DFT results

[r2SCAN] LiFe6Ge4 (R-3m), (0001) surface: surface energy σ = 1.36 J m⁻²
[r2SCAN] MgCdZnO3 (Cmc21): heat of formation = -1.90 eV/atom
[r2SCAN] tetragonal CuNi4Pd3 (No. 123): E_compound − E_competing phases = 41 meV atom⁻¹, density of states at the Fermi level = 0.72 per eV per atom
[r2SCAN+U] CuSnO3 (P-1): bulk elastic modulus = 128 GPa